DFT results

With MS-B86bl, we obtain for Bi2MgSrNa2 in P-4m2 an E_f of -0.45 eV per atom.
With LAK, we obtain for NbCo2Ti in Fm-3m an E_f of -0.24 eV per atom.
Calculations on Al2Ni in Fm-3m with HSE yield an E_f of -0.48 eV per atom.
With MACE-MPA-0 (machine-learned potential), we obtain for In2CaO4 in P2_1/m an E_f of -2.07 eV per atom.
Calculations on ZnFe2CrN in P4/mmm with MACE-MPA-0 (machine-learned potential) yield an E_f of -0.17 eV per atom.
Calculations on Hf4ScN4 in I4/m with PET-OMat-S (machine-learned potential) yield an E_f of -1.68 eV per atom.
Calculations on CsBrF2 in R-3m with r²SCAN yield an E_f of -1.95 eV per atom.
Calculations on BaPt2Al2 in I4/mmm with HSE yield an E_f of -1.01 eV per atom.
Calculations on Zn7S2Se2Te3 in R3m with HSE yield an E_f of -0.74 eV per atom.
Calculations on CaSe3 in Aea2 with r2SCAN+D3(BJ) (remark: doubtful: it includes the strain energy of another functional's geometry) yield an E_f of -1.06 eV per atom.
With GGA-PBEsol, we obtain for HgCd2STe2 in Cm an E_f of -0.35 eV per atom.
With GGA-PBEsol, we obtain for Bi2V2ZrSc in I4mm an E_f of -0.19 eV per atom.
With GGA-PBEsol, we obtain for Mg2Ge4TeS2Se3 in Cm an E_f of -0.52 eV per atom.
Calculations on InAlZnTi3 in I4/mmm with r2SCAN+SOC (remark: doubtful: it includes the strain energy of another functional's geometry) yield an E_f of -0.30 eV per atom.
With LDA, we obtain for SrSiTeO6 in P-6c2 (remark: doubtful: it includes the strain energy of another functional's geometry) an E_f of -2.53 eV per atom.
Calculations on BaAg2Ga2 in I4/mmm with WC yield an E_f of -0.35 eV per atom.
Measurements on Mo2B (tetragonal, I4/mcm) find a formation enthalpy of -106.8 kJ/mol. With LDA, we obtain for Mo2B in P-31m an E_f of -0.13 eV per atom.
With r²SCAN, we obtain for Ge3SeTe2 in C2/c an E_f of -0.03 eV per atom.
Calculations on Ge3Sn5 in P-43m with LDA yield an E_f of 0.03 eV per atom.
With PET-OMAD-S (machine-learned potential), we obtain for IrCsS2 in P6_3/mmc an E_f of -0.75 eV per atom.
Calculations on Ga4ScLa in P6/mmm with LDA yield an E_f of -0.67 eV per atom.
With LAK, we obtain for ScBi2O4Br in P4/mmm (remark: doubtful: it includes the strain energy of another functional's geometry) an E_f of -2.14 eV per atom.
With OFR2, we obtain for BiInSb2Te6 in R3m (remark: doubtful: it includes the strain energy of another functional's geometry) an E_f of -0.21 eV per atom.
With r²SCAN, we obtain for CaBa2O3 in C2/c an E_f of -2.78 eV per atom.